Calculated properties

| Compound | Symmetry | System | Functional | Remark | Result |
|---|---|---|---|---|---|
| Fe2Co | I4/mmm | - | GGA-PBEsol | - | energy of formation 0.0 eV/atom |
| Ba2BiSbO6 | C2/m | (0 1 0) surface, 6.0 Å thick layer | r²SCAN+D4 | - | ionization energy 5.3 eV |
| Pt2Co4NiAl7 | Pm | - | r2SCAN meta-GGA | - | mean distance from Ni to its 8 nearest neighbours 2.522 Å; mean distance from Co to its 8 nearest neighbours 2.481 Å |
| RbSnCl3 | P21/m | (100) surface, 16.5 Å film | r2SCAN meta-GGA | - | surface energy 0.1 J/m2 |
| ordered Sr0.8Ca0.2O | I4/m | (1 1 0) surface, 11.3 Å thick layer | HSE06 hybrid DFT | - | calculated band gap 3.3 eV |
| SrRuNiO6 | P312 | (11-20) surface, 7.5 Å thick layer | r2SCAN meta-GGA | doubtful | mean distance to the nearest neighbour 1.880 Å; distance between the film's outermost nuclei 7.963 Å; shortest distance between two atoms 1.668 Å |
| Au5In2Sb2 | P-3m1 | (10-10) surface, 14.2 Å thick layer | GGA-PBEsol | - | density of states within about 0.2 eV of the Fermi level 0.389 states/eV per atom |
| Zr5AgIn4 | P4/mmm | Hg substituting for In (site 1 of 2), 1 in 16 | GGA-PBEsol | - | density of states within about 0.4 eV of the Fermi level 0.688 states/eV per atom |
| alpha-PbO2-type titanium dioxide | - | iridium on the titanium site, 1-in-8 replacement | GGA-PBEsol | - | lattice constant a 4.527 Å; lattice constant b 5.503 Å; lattice constant c 4.924 Å; mean distance from the doped site to its 6 nearest neighbours 1.981 Å; change in volume per atom 0.805 % |
| Hf2Zr2C3O | R-3m | sulfur on the oxygen site, 1-in-4 replacement | GGA-PBEsol | - | substitution energy 3.0 eV |
| Pd7Cu2 | P-31m | zinc on the copper site, dopant: Zn, 16.7% | AM05 | - | density of states within about 0.4 eV of the Fermi level 1.198 states/eV per atom |
| L12 VPt3 | - | yttrium on the vanadium site, 1-in-8 replacement | PBEsol+DMFT | - | largest lasting moment of a d shell in the paramagnet 1.374 μB; largest instantaneous moment of a d shell 2.226 μB |
| YAgAl4Ge2 | R-3m | (10-10) surface, 6.1 Å thick layer | GGA-PBEsol | - | density of states within about 0.2 eV of the Fermi level 0.478 states/eV per atom |
| TiGa | I41/amd | - | GGA-PBEsol | - | density of states within about 0.2 eV of the Fermi level 0.734 states/eV per atom |
| CsBr3 | Pnma | (010) surface, 16.4 Å film | GGA-PBEsol | - | ionization energy 6.0 eV |
| RaMn2O3 | C2/m | - | DD-PBE0 | - | calculated widest gap near the Fermi level 2.212 eV; calculated gap between filled and empty levels 2.212 eV; largest spin moment on one atom 4.171 μB |
| SnSb2Te4 | R-3m | manganese on the tin site, 1-in-4 replacement | rMS-RPBEl | - | net spin moment of the cell 4.999 μB; largest spin moment on one atom 4.325 μB |
| Cu2In | Cmcm | - | GGA-PBEsol | - | density of states within about 0.2 eV of the Fermi level 0.283 states/eV per atom |
| Mg5Sc4 | I4/mmm | (1 0 1) surface, 8.4 Å thick layer | TM | - | work function 3.5 eV |
| La2H2Cl3I | P3m1 | neutral chlorine interstitial, 32-site supercell | PBEsol+D3(BJ) | - | net spin moment of the cell 1 μB; largest spin moment on one atom 0.394 μB |
| Sc3In2Se6 | C2/m | - | SevenNet-0 (machine-learned potential) | - | volume 27 Å³/atom |
| Bi2S3 | P-1 | neutral S vacancy (6-fold site), 30-atom cell, Bi-rich | GGA-PBEsol | - | defect formation energy 1.3 eV |
| Mo3S3I | R-3 | - | HSE06 hybrid DFT | - | density of states within about 0.4 eV of the Fermi level 0.457 states/eV per atom |
| La3GeSe2 | C2/m | antimony on the germanium site, 1-in-5 replacement | GGA-PBEsol | - | density of states within about 0.4 eV of the Fermi level 0.406 states/eV per atom |
| CaMgLa2 | P4mm | - | r²SCAN+SOC | - | density of states within about 0.2 eV of the Fermi level 1.170 states/eV per atom; mean Fermi velocity 2.962 10⁵ m/s |
| CeCr4Mn3O12 | Im-3 | neutral vacant manganese site, 40-site supercell | HSE06 hybrid DFT | not the ground state | density of states within about 0.4 eV of the Fermi level 0.072 states/eV per atom; spin polarisation near the Fermi level 99.64 %; net spin moment of the cell 43 μB; largest spin moment on one atom 3.430 μB |
| Cd2ZnWO6 | P21/c | indium on the zinc site, 1-in-4 replacement | HSE06 hybrid DFT | - | calculated widest gap near the Fermi level 3.926 eV; calculated gap between filled and empty levels 0.000 eV |
| ordered Rb0.5K0.5SbS2 | C2 | (1 0 0) surface, 15.2 Å thick layer | r2SCAN meta-GGA | - | ionization energy 4.7 eV |
| MoCrAsP3 | Cm | - | GGA-PBEsol | - | density of states within about 0.4 eV of the Fermi level 0.379 states/eV per atom; energy of mixing from MoCrAs4 and MoCrP4 in the Cm structure 33.44 meV/atom |
| Pb2HgO2Cl2 | C2/m | (1 1 0) surface, 7.3 Å thick layer | SCAN+rVV10 | doubtful: it includes the strain energy of another functional's geometry | surface energy 0.4 J/m2 |
| Na4CdAs2 | R-3m | - | r2SCAN meta-GGA | - | lattice constant a 5.107 Å; lattice constant c 26.29 Å |
| In5GaSb6 | C2 | (1 0 0) surface, 6.8 Å thick layer | TM | - | ionization energy 4.7 eV |